First-principles data

Within LDA, Ca and Si co-doped wurtzite AlN (8.33% and 8.33% of cation sites, respectively) (fully relaxed, single Al40Ca4Si4N48 SQS) is found to have a clamped static relative permittivity perpendicular to the c axis of 8.71 and a static dielectric constant parallel to c at constant strain, ε_∥^S of 10.41.
Within LDA, wurtzite GaN with Lu on 16.7% of the cation sites ((0001) film at -2% biaxial strain, one quasi-random Ga40Lu8N48 cell) (remark: not checked against measurements) is found to have a clamped static relative permittivity perpendicular to the c axis of 9.91 and a static dielectric constant parallel to c at constant strain, ε_∥^S of 11.30.